First-principles data

- bare bixbyite In2O3(111), recoil ejection of In from the surface, kick along the outward normal to the In atom, which has 5 In-O bonds to the surface and lies 0.87 Å below the highest atom, 1.78 nm² cell at 0 K: r2SCAN meta-GGA mean length of its In-O bonds to the surface (before the kick) 2.17 Å, Bader charge of the kicked In (before the kick) 1.88 e, mean Bader charge of the O bonded to it (before the kick) -1.25 e